DFT results

Calculations on orthorhombic LaPt₂P (Cmmm) with MS0 yield a formation enthalpy of -1.08 eV/atom.